Simulation summary

Task: estimate the AFQMC on cohesion (against r2SCAN) result for cubic Cs2NaInH6 [Fm-3m, cubic].
Answer: auxiliary-field quantum Monte Carlo correction to the cohesive energy 0.02 eV atom⁻¹

Q: What does r²SCAN give for tetragonal Mo2CrSi6 [I4/mmm, tetragonal]?
A: The modulus of elasticity in shear is 193.3 GPa and the E is 447 GPa.

Q: What does r²SCAN give for tetragonal CaAg2O4 [I41/a, tetragonal]?
A: The calculated energy band gap is 1.33 eV.

Experimentally, CsF (Fm-3m) has a density of 4.64 g/cm³ (single crystal).
Task: estimate the r2SCANh result for hexagonal cesium fluoride (CsF) [P63/mmc, hexagonal].
Answer: calculated minimum direct band gap 7.23 eV and ρ_calc 4.65 g/cm³

Q: What does HSE give for monoclinic Pb3(PF6)F5 [C2/m, monoclinic]?
A: The calculated energy band gap is 5.76 eV.

Q: What does r²SCAN give for tetragonal UMn2P2 [I4/mmm, tetragonal]?
A: The heat of formation is -0.80 eV atom⁻¹.

Q: What does r²SCAN give for BaOs4Sb12 [Im-3]?
A: The cell volume per atom is 24.4 Å³ per atom.

Task: estimate the r2SCAN+rVV10 result for monoclinic Ta2Nb2SiTe4 [C2/m, monoclinic] (NM calculation).
Answer: cell volume per atom 26.4 Å³ per atom